Compound  Case  Functional  Remark  Excess energy of F on an interstitial site over the most favorable F configuration there [eV]
F diffusion along the coincidence interface of Rh(111) with bcc Ta(110)  matched at 6:5 surface cells, rotated by 19.5°, Ta strained by -0.4% and -2.4%  DFT-PBEsol  the same calculation in r2SCAN missed its lab check; an idealized interface; the defect probably lies lower away from the interface  0.51